Nb2AlSiGe [Imm2]
functional: r2SCAN meta-GGA
density: 6.556 g cm⁻³
mean distance to the closest neighbouring atom: 2.535 Å
cell parameter a: 3.653 Å
cell length b: 7.354 Å
c: 5.912 Å
average Nb-site bond length (8 nearest neighbors): 2.727 Å

TaGa intermetallic [Cmcm]
functional: DFT (PBEsol)
density: 13.04 g cm⁻³
mean distance to the closest neighbouring atom: 2.509 Å
cell parameter a: 3.468 Å
cell length b: 9.868 Å
c: 3.731 Å
average Ga-site bond length (2 nearest neighbors): 2.414 Å

BaMg2Cu2 intermetallic [I4/mmm]
functional: r2SCAN meta-GGA
density: 4.406 g cm⁻³
mean distance to the closest neighbouring atom: 2.847 Å
cell parameter a: 4.402 Å
c: 12.18 Å
average Cu-site bond length (5 nearest neighbors): 2.765 Å

Pb3Zn2Se5 (lead zinc selenide) [R3m]
functional: r²SCAN+rVV10
density: 7.028 g cm⁻³
mean distance to the closest neighbouring atom: 2.626 Å
cell parameter a: 4.145 Å
c: 54.66 Å
mean distance between the Se site and its first-shell neighbors: 2.604 Å